Calculated properties

Compound & Symmetry & Case & Functional & Remark & Defect formation energy [eV] \\
\hline
Sc$_{2}$Bi$_{2}$Sb$_{2}$Te$_{9}$ & - & neutral antisite antimony on the tellurium sublattice (site 8 of 9) in a sheet, 30-atom simulation cell, with respect to the elemental phases & PET-MAD-S 1.6 (machine-learned potential) & - & 0.70 \\
tetragonal ScCoBN & P4/nmm & neutral interstitial oxygen, 32-atom simulation cell, with respect to the elemental phases & PBEsol & - & 1.14 \\
orthorhombic MgPb$_{4}$S$_{5}$ & Immm & neutral vacancy on the sulfur sublattice (site 3 of 3), 30-atom simulation cell, with respect to the elemental phases & SevenNet-l3i5 (machine-learned potential) & - & 1.67 \\
WPt6Ag & P4/mmm & neutral W vacancy, 32-atom cell, from the pure elements & WC & doubtful: it includes the strain energy of another functional's geometry & 2.44 \\
tetragonal SrZn$_{4}$Si$_{3}$ & P4/mmm & neutral zinc self-interstitial, 32-atom simulation cell, with respect to the elemental phases & HSE06 & doubtful: it includes the strain energy of another functional's geometry & 1.72 \\
cubic SrAg$_{5}$ & F$\bar{4}$3m & neutral vacancy on the silver sublattice (6-fold site), in the silver-rich limit, using a cell of 24 atoms & HSE06 & doubtful: it includes the strain energy of another functional's geometry & 0.49 \\
Au5Ag6Cu & Immm & neutral Au vacancy (site 3 of 3), 36-atom cell, from the pure elements & r2SCAN+SOC & - & 1.09 \\
hexagonal KLuO$_{2}$ & P6$_{3}$/mmc & neutral vacancy on the lutetium sublattice, 32-atom simulation cell, with respect to the elemental phases & LDA & doubtful: it includes the strain energy of another functional's geometry & 13.10 \\
Ti4NiAgAl6 & Imm2 & neutral Ni-on-Al antisite (site 4 of 6), 24-atom cell, from the pure elements & r²SCAN & - & 0.41 \\
monoclinic Sc$_{5}$ZrP$_{6}$ & C2/m & neutral antisite scandium on the phosphorus sublattice (site 2 of 2), 36-atom simulation cell, with respect to the elemental phases & r2SCAN+SOC & doubtful: it includes the strain energy of another functional's geometry & 5.83 \\
Sc3AlO6 & C2/m & neutral O vacancy (3-fold site), 40-atom cell, from the pure elements & HSE06 & doubtful: it includes the strain energy of another functional's geometry & 6.49 \\
tetragonal PdPt$_{3}$S$_{4}$ & P4$_{2}$/m & neutral vacancy on the platinum sublattice (site 1 of 2), 32-atom simulation cell, with respect to the elemental phases & MACE-MPA-0 (machine-learned potential) & - & 1.37 \\
LuPb2SbO6 & C2/m & neutral Lu-on-Pb antisite, 30-atom cell, from the pure elements & r2SCAN+rVV10 & doubtful: it includes the strain energy of another functional's geometry & -3.34 \\
monoclinic ordered Ga$_{0.75}$Al$_{1.25}$NP & Pm & neutral vacancy on the phosphorus sublattice (site 1 of 4), 32-atom simulation cell, with respect to the elemental phases & r2SCAN+D3(BJ) & doubtful: it includes the strain energy of another functional's geometry & 3.17 \\
cubic TiWMn$_{4}$ & F$\bar{4}$3m & neutral vacancy on the titanium sublattice, 24-atom simulation cell, with respect to the elemental phases & LDA & doubtful: it includes the strain energy of another functional's geometry & 4.19 \\
monoclinic Pb$_{2}$Ti$_{4}$O$_{9}$F$_{2}$ & C2/m & neutral vacancy on the lead sublattice, 34-atom simulation cell, with respect to the elemental phases & SCAN+rVV10 & doubtful: it includes the strain energy of another functional's geometry & 5.37 \\
La3PdAl3Si2 & P31m & neutral Al-on-Si antisite, 27-atom cell, from the pure elements & HSE06 & doubtful: it includes the strain energy of another functional's geometry & 0.62 \\
monoclinic ordered BeHg$_{0.5}$Zn$_{1.5}$Te$_{3}$ & Cm & neutral vacancy on the tellurium sublattice (site 1 of 6), 36-atom simulation cell, with respect to the elemental phases & r2SCAN+D3(BJ) & doubtful: it includes the strain energy of another functional's geometry & 3.64 \\
rhombohedral ordered MoS$_{1.5}$Se$_{0.5}$ & R3m & neutral antisite sulfur on the selenium sublattice (site 1 of 2), 36-atom simulation cell, with respect to the elemental phases & HSE06+D3(BJ) & doubtful: it includes the strain energy of another functional's geometry & -0.43 \\
tetragonal Ti$_{2}$Ir$_{2}$CoCuAl$_{2}$ & P$\bar{4}$m2 & neutral antisite copper on the iridium sublattice (site 2 of 2), 32-atom simulation cell, with respect to the elemental phases & r²SCAN & - & 1.74 \\
trigonal Hf2Ta2SSe7 & #156 & neutral V_Se center (site 4 of 7), supercell size: 36 atoms, reference: pure elements & rVV10 & doubtful: the cell's symmetry or starting geometry may have kept it from a lower structure & 3.39 \\
InAlSb2 & P-4m2 & neutral Sb-on-Al antisite, 32-atom cell, from the pure elements & LDA & doubtful: it includes the strain energy of another functional's geometry & 1.58 \\
hexagonal Ba$_{3}$Al$_{5}$ & P6$_{3}$/mmc & neutral vacancy on the barium sublattice (14-fold site), in the aluminum-rich limit, using a cell of 32 atoms & HSE06 & doubtful: it includes the strain energy of another functional's geometry & 1.53 \\
CuMn4GaSe8 & I-4m2 & neutral Se vacancy (next to 1 Cu and 3 Mn), 28-atom cell, from the pure elements & r²SCAN & - & 1.43 \\
tetragonal silver tetraiodomercurate & - & neutral vacancy on the silver sublattice (site 1 of 2), 35-atom simulation cell, with respect to the elemental phases & PBEsol & - & 0.77 \\
cubic NiCuTe & F$\bar{4}$3m & neutral vacancy on the tellurium sublattice, 24-atom simulation cell, with respect to the elemental phases & PBEsol & - & 3.49 \\
monoclinic ordered Hf$_{0.5}$Zr$_{0.5}$S$_{0.5}$Se$_{1.5}$ & P2/m & neutral vacancy on the zirconium sublattice (next to 2 S and 4 Se), 24-atom simulation cell, with respect to the elemental phases & r2SCAN+D3(BJ) & - & 7.84 \\
tetragonal RbTlClBr & P4/mmm & neutral vacancy on the thallium sublattice, 32-atom simulation cell, with respect to the elemental phases & vdW-DF & doubtful: it includes the strain energy of another functional's geometry & 2.91 \\
tetragonal Pd$_{14}$InSb & P4/mmm & neutral vacancy on the palladium sublattice (site 2 of 5), 32-atom simulation cell, with respect to the elemental phases & r²SCAN & - & 1.27 \\
rhombohedral Mg$_{2}$ScTaO$_{6}$ & R3 & neutral vacancy on the oxygen sublattice (site 2 of 2), 40-atom simulation cell, with respect to the elemental phases & r2SCAN+D3(BJ) & - & 7.06 \\
tetragonal AgFeS$_{2}$ (silver iron sulfide) & I$\bar{4}$2d & neutral vacancy on the sulfur sublattice, 40-atom simulation cell, with respect to the elemental phases & r²SCAN & - & 2.87 \\
tetragonal AgInGa$_{2}$ & P4/mmm & neutral antisite indium on the silver sublattice, 32-atom simulation cell, with respect to the elemental phases & SevenNet-0 (machine-learned potential) & - & 0.25 \\